spinel Y2CdSe4 in Fd-3m by PBEsol -> theoretical density 5.155 g/cm³, average nearest-neighbor distance ⟨d$_{NN}$⟩ 2.692 Å, a-axis lattice constant 11.60 Å, average distance from Cd to its 4 nearest neighbors 2.637 Å; vs experimental value: a = 11.65 Å (spinel)
Cl4 Pb1 Sn1, sheet by HSE06@PBE -> theoretical electronic band gap 3.3 eV
ordered WGe$_{0.5}$Si$_{1.5}$(010) surface in #38, thickness t = 9.2 Å by SevenNet-l3i5 (machine-learned potential) -> surface energy σ 1.6 J m-2
ordered CdSe$_{0.5}$S$_{0.5}$ in #115 by MACE-MPA-0 (machine-learned potential) -> mean atomic volume 28 Å³/atom
ScGaO3 in R32 by PBEsol (remark: doubtful) -> hole effective mass (harmonic mean over directions) 1.394 m0
Ge1 Si1 Ti1(010) surface in #14, thickness t = 4.9 Å by r²SCAN -> theoretical electronic band gap 0.0 eV
ordered KCl$_{0.5}$Br$_{0.5}$ in #166 by PBE+D3(BJ) (remark: doubtful: it includes the strain energy of another functional's geometry) -> E$_{f}$ -2.1 eV per atom
In1 N3 Sc1 Y1(110) surface in #107, thickness t = 9.3 Å by LDA -> EA 3.2 eV